Simulation summary

formula, space group, case, functional, share of the heat-carrying phonons' scattering that is by four-phonon collisions at 300 K by the Boltzmann equation in r2SCAN [%], free path beyond which half of the heat is carried at 300 K by the Boltzmann equation in r2SCAN [nm]
tetragonal Zn9Cu2Ca, "I41/amd, tetragonal", temperature: 300, r²SCAN, 10.0, 18.6
Ti2NbTl, P4/mmm, temperature: 300, r²SCAN, 6.4, 41.0